OH-terminated α-cristobalite SiO2(101) bearing 4.9 single Si–OH groups per square nanometer, O atom (in BCl3HHfO2; bonded to B and Hf; accepting an H bond from O) of the adsorbed product of the step B-O-H* + HfCl4 → B-O-HfCl3* + HCl (earlier: BCl3 binds at O-H and loses Cl as HCl, then H2O replaces the grafted group's Cl with OH, releasing HCl (twice)), coverage 0.61 per nm² | PBEsol ΔSCF on r2SCAN+rVV10 geometries (remark: its lab check passed, but had no case like this; the product may have lower forms) | O 1s binding energy (referenced to the vacuum level of the adsorbate-free surface, calibrated to one measured line) 537.25 eV | oxygen 1s core-electron binding energy shift (ΔCEBE) from the same level in the substrate -0.69 eV
hydroxyl-terminated α-Al2O3(0001) at a bridging OH coverage of 15.3 nm⁻², surface O atom (bonded to H and Al, and to Al of the adsorbate; donating 2 H bonds to O; 0.2 Å above the adsorbate-free surface's top heavy atom) beside the adsorbed product of the step (O)2AlMe* + H2O → (O)2Al(OH)* + CH4 (earlier: AlMe3 monomer binds at O-H and loses Me as CH4, then the grafted group loses Me as CH4 to another O-H), coverage 0.73 per nm² | HSE06 ΔSCF on r2SCAN+rVV10 geometries (remark: its lab check passed, but had no case like this; the product may have lower forms) | O 1s binding energy (referenced to the vacuum level of the adsorbate-free surface, calibrated to one measured line) 536.32 eV | oxygen 1s core-electron binding energy shift (ΔCEBE) from the same level in the substrate 2.16 eV
unpassivated silicon (100) in the p(2×2) tilted-dimer structure, O atom (bonded to C; one of 4 alike) of intact adsorbed Cr(CO)6, coverage 0.85 per nm² | r2SCAN ΔSCF on r2SCAN+rVV10 geometries (remark: its lab check passed, but had no case like this; less sure, as electrons probably drifted into a level that the hole pulls down) | O 1s binding energy (referenced to the vacuum level of the adsorbate-free surface, calibrated to one measured line) 538.61 eV
HfO2(-111) (monoclinic, hydroxylated, 2.3 terminal OH nm⁻² + 2.3 bridging OH nm⁻²), O atom (bonded to Ru, and to Hf of the surface; one of 2 alike) of intact adsorbed RuO4, coverage 0.76 per nm² | HSE06 ΔSCF on r2SCAN+rVV10 geometries (remark: its lab check passed, but had no case like this; less sure, as electrons probably drifted into a level that the hole pulls down) | O 1s binding energy (referenced to the vacuum level of the adsorbate-free surface, calibrated to one measured line) 535.74 eV | oxygen 1s core-electron binding energy shift (ΔCEBE) from the same level in the substrate 0.55 eV
TiN(001)–monoclinic HfO2(010)–TiN(001) sandwich structure, mean line of the regular O atoms 3 to 5.5 Å from the metal in the monoclinic HfO2(010) in a stack | r2SCAN ΔSCF (remark: one small model of the interface; the stack has a lower, rebuilt form; the oxide's binding energies are probably too high) | binding energy of the oxygen 1s core level from the Fermi energy, calibrated using one experimental line 531.34 eV